First-principles data

Crystal; Space group; Case; Functional; Remark; Result
ZnPd5P; No. 123; arsenic atom occupying a phosphorus lattice site (AsP), 1/4 substitution; r²SCAN; -; D(E) averaged from about 0.4 eV below to about 0.4 eV above EF 0.426 states/eV per atom
Cu2AgI4; No. 82; tellurium atom occupying an iodine lattice site (TeI), 1/20 substitution; GFN1-xTB (tight binding); -; D(E) averaged from about 0.4 eV below to about 0.4 eV above EF 1.284 states/eV per atom
RhPd3; Pm-3m; neutral H interstitial, 32-atom cell; r²SCAN; -; D(E) averaged from about 0.4 eV below to about 0.4 eV above EF 1.537 states/eV per atom
Hf2S; P63/mmc; Pd substituting for Hf, 6.25% Pd; v2-sregTM; -; D(E) averaged from about 0.4 eV below to about 0.4 eV above EF 0.459 states/eV per atom
NiCr2S4; Fd-3m; neutral Ni interstitial, 28-atom cell; r²SCAN; doubtful; "D(E) averaged from about 0.4 eV below to about 0.4 eV above EF 0.422 states/eV per atom; spin polarisation of the electronic states near the Fermi level 49.15 %; net spin magnetisation per cell 16.75 Bohr magnetons; largest single-site spin moment (m_max) 2.899 Bohr magnetons"
Sn4Rh4Ba3; No. 121; -; r²SCAN+D3(BJ); -; D(E) averaged from about 0.4 eV below to about 0.4 eV above EF 0.514 states/eV per atom
Ta4MoSi3C8; P3m1; neutral Si vacancy (site 2 of 3), 48-atom cell; r²SCAN; -; D(E) averaged from about 0.4 eV below to about 0.4 eV above EF 0.359 states/eV per atom
CoZn11Hf12N4; No. 160; -; GGA-PBEsol; doubtful: the average over energy may be far from the value at the Fermi level itself, and can even change the other way; D(E) averaged from about 0.4 eV below to about 0.4 eV above EF 0.578 states/eV per atom
In4Co2La3; No. 143; mercury atom occupying an indium lattice site (HgIn) (next to 3 In and 6 La), 1/12 substitution; HSE; doubtful: the result may owe much to the strain of another method's geometry; D(E) averaged from about 0.4 eV below to about 0.4 eV above EF 0.527 states/eV per atom
Ga7Fe5Sc; No. 8; neutral iron vacancy (VFe) (next to 3 Fe and 7 Ga), calculated in a cell of 26 atoms; HISS; -; "D(E) averaged from about 0.4 eV below to about 0.4 eV above EF 0.247 states/eV per atom; spin polarisation of the electronic states near the Fermi level -14.54 %; net spin magnetisation per cell 23.71 Bohr magnetons; largest single-site spin moment (m_max) 3.060 Bohr magnetons"
Co2YP2; No. 129; zinc atom occupying a cobalt lattice site (ZnCo) (4-fold site), 1/16 substitution; r²SCAN; -; "D(E) averaged from about 0.4 eV below to about 0.4 eV above EF 0.422 states/eV per atom; spin polarisation of the electronic states near the Fermi level -7.17 %; largest single-site spin moment (m_max) 0.853 Bohr magnetons"
Ta2NbWS8; P3m1; neutral W vacancy, 48-atom cell; DFT-LDA; doubtful: the cells may differ in a second way, such as a distortion that only some of them made, so their differences needn't come from the stated change; D(E) averaged from about 0.4 eV below to about 0.4 eV above EF 0.651 states/eV per atom
Ni4PdCo2Fe; No. 115; neutral palladium vacancy (VPd), calculated in a cell of 32 atoms; GGA-PBEsol; -; "D(E) averaged from about 0.4 eV below to about 0.4 eV above EF 1.159 states/eV per atom; spin polarisation of the electronic states near the Fermi level -62.01 %; net spin magnetisation per cell 35.61 Bohr magnetons; largest single-site spin moment (m_max) 2.701 Bohr magnetons"
CoYbCsS3; No. 63; neutral sulfur vacancy (VS) (next to 2 Co), calculated in a cell of 36 atoms; r²SCAN; 4f moments left out; "D(E) averaged from about 0.4 eV below to about 0.4 eV above EF 0.393 states/eV per atom; spin polarisation of the electronic states near the Fermi level 8.57 %; net spin magnetisation per cell 14.13 Bohr magnetons; largest single-site spin moment (m_max) 2.129 Bohr magnetons"
Al8LaCa3; No. 160; neutral aluminum vacancy (VAl) (site 4 of 4), calculated in a cell of 48 atoms; GGA-PBEsol; -; D(E) averaged from about 0.4 eV below to about 0.4 eV above EF 0.532 states/eV per atom
V2MnSi6; C222; -; GGA-PBEsol; -; "D(E) averaged from about 0.4 eV below to about 0.4 eV above EF 0.430 states/eV per atom; spin polarisation of the electronic states near the Fermi level -12.75 %; largest single-site spin moment (m_max) 0.460 Bohr magnetons"
Al4RhCuMo10; No. 121; -; GGA-PBEsol; -; "D(E) averaged from about 0.4 eV below to about 0.4 eV above EF 0.616 states/eV per atom; E_mix (ref. Mo5CuAl2 and Mo5RhAl2, both P-4m2) -6.150 meV atom⁻¹"
NiCuLaGe2; No. 67; silicon atom occupying a germanium lattice site (SiGe) (5-fold site), 1/12 substitution; HSE12; -; D(E) averaged from about 0.4 eV below to about 0.4 eV above EF 0.288 states/eV per atom
Cu4La3P4; No. 71; neutral interstitial oxygen atom (O(i)), calculated in a cell of 33 atoms; GGA-PBEsol; -; D(E) averaged from about 0.4 eV below to about 0.4 eV above EF 0.336 states/eV per atom
Rh7Ti; No. 225; -; HSE; -; D(E) averaged from about 0.4 eV below to about 0.4 eV above EF 0.726 states/eV per atom
Ga2GeBi; No. 122; neutral germanium vacancy (VGe), calculated in a cell of 32 atoms; HSE; -; D(E) averaged from about 0.4 eV below to about 0.4 eV above EF 0.448 states/eV per atom
SnCuAu4Mg2; No. 166; neutral gold vacancy (VAu) (14-fold site), calculated in a cell of 32 atoms; DFT-LDA; -; D(E) averaged from about 0.4 eV below to about 0.4 eV above EF 0.296 states/eV per atom
InRuLa3; No. 161; -; r²SCAN+rVV10; -; D(E) averaged from about 0.4 eV below to about 0.4 eV above EF 0.735 states/eV per atom
ZnCu2Sc3; No. 164; neutral zinc vacancy (VZn), calculated in a cell of 36 atoms; vdW-DF2; -; D(E) averaged from about 0.4 eV below to about 0.4 eV above EF 0.980 states/eV per atom
Al2Hf8C3N3; No. 164; neutral nitrogen vacancy (VN) (site 1 of 2), calculated in a cell of 48 atoms; r²SCAN; -; D(E) averaged from about 0.4 eV below to about 0.4 eV above EF 0.286 states/eV per atom
Bi2CuTi4; No. 140; -; r²SCAN; -; D(E) averaged from about 0.4 eV below to about 0.4 eV above EF 1.151 states/eV per atom
ZnNiPd2; No. 123; neutral zinc antisite on the palladium site (ZnPd), calculated in a cell of 32 atoms; EV93; -; D(E) averaged from about 0.4 eV below to about 0.4 eV above EF 0.891 states/eV per atom
CuAuCa2; No. 123; -; BEEF-vdW; -; D(E) averaged from about 0.4 eV below to about 0.4 eV above EF 0.654 states/eV per atom
PtHf2Ge2; No. 12; iron atom occupying a platinum lattice site (FePt), doped with 16.7% iron; GGA-PBEsol; -; D(E) averaged from about 0.4 eV below to about 0.4 eV above EF 0.436 states/eV per atom
Ni2Cu4SiGeO10; No. 8; -; GGA-PBEsol; -; "D(E) averaged from about 0.4 eV below to about 0.4 eV above EF 0.317 states/eV per atom; spin polarisation of the electronic states near the Fermi level -10.84 %; largest single-site spin moment (m_max) 1.537 Bohr magnetons"
Sc2SbBi; No. 166; -; WC; -; D(E) averaged from about 0.4 eV below to about 0.4 eV above EF 0.223 states/eV per atom
Co4Ni2Cu; P3m1; Ag substituting for Ni (site 3 of 4), 25% Ag; HSE; doubtful: the cell isn't fully relaxed; "D(E) averaged from about 0.4 eV below to about 0.4 eV above EF 0.266 states/eV per atom; spin polarisation of the electronic states near the Fermi level -14.73 %; net spin magnetisation per cell 19.42 Bohr magnetons; largest single-site spin moment (m_max) 2.235 Bohr magnetons"